Computed values

compound  system  method  remark  valence band offset (VBM of Ge less that of Si0.25Ge0.75) [eV]
stack of pseudomorphic Ge on Si0.25Ge0.75(001)  interface ID: 2  HSE06 hybrid DFT  this method missed its lab check  0.23